DD-RSH-CAM with spin-orbit coupling predicts that triclinic As8P8Te4 in P-1, No. 2 has a calculated energy by which the lowest direct gap exceeds the band gap with the DD-RSH-CAM functional of 0.17 eV.
r2SCAN+rVV10 predicts that orthorhombic Hg2S in Pnma, No. 62 has a magnetic moment per atom of 0.00 μ_B/atom.
r2SCAN+U predicts that orthorhombic SrMn2O5 in Cmmm, No. 65 has a magnetic moment per atom of 0.00 μ_B/atom.
r2SCAN gives tetragonal BaRhAsF in P4/nmm, No. 129 (remark: the magnetic order is undecided) a magnetic moment per atom of 0.10 μ_B/atom.
r2SCAN+rVV10 gives CsSrF3 in Pnma a ΔE_f of -3.72 eV per atom.
r2SCAN+rVV10 predicts that cubic Cs7Sn4I3 in P-43m, No. 215 has a magnetic moment per atom of 0.00 μ_B/atom.
r2SCAN+U gives monoclinic MgFeO2 in C2/c, No. 15 a ρ_calc of 4.75 g/cm^3 and a signed distance to the hull of all other phases (positive above) of 18 meV/atom.
r2SCAN gives monoclinic Cr2TiO5 in C2/c, No. 15 a ρ_calc of 4.76 g/cm^3, a signed distance to the hull of all other phases (positive above) of 53 meV/atom and a cohesion energy of 5.95 eV per atom.
r2SCAN+U predicts that monoclinic Mn3(BF4)2F4 in C2, No. 5 has a ρ_calc of 3.23 g/cm^3 and a signed distance to the hull of all other phases (positive above) of 16 meV/atom.
r2SCAN predicts that hexagonal LaNbC2 in P63/mmc, No. 194 has a ΔE_f of -0.36 eV per atom.
LDA against the same mixture predicts that orthorhombic ReTcB4 in Pmmn, No. 59 (compare: mixture) has an E(compound) − E(competing-phase mixture) in DFT-LDA of -3 meV/atom.
r2SCAN gives Cs2P4S11 in C2 a ρ_calc of 2.59 g/cm^3, a signed distance to the hull of all other phases (positive above) of 9 meV/atom and a cohesion energy of 3.37 eV per atom.